[r2SCAN meta-GGA] LaMgSi (space group Pnma): ρ × λ (worst axis) = 40.8 ×10⁻¹⁶ Ω m²